Compound & Case & Functional & Remark & Change in ideal work of separation per segregant atom, Rice-Wang thermodynamic model, segregant at its most favourable site on either fracture surface (negative if embrittling) [eV] & Δ(2γ_int), solute at its most stable site on either fracture surface [J/m2] \\
\hline
Ca at the Σ3 (112)[1-10] symmetric tilt grain boundary in bcc Mo & one solute atom per 0.73 nm² & DFT-r2SCAN & only its sign was checked against measurements & -3.97 & -0.87 \\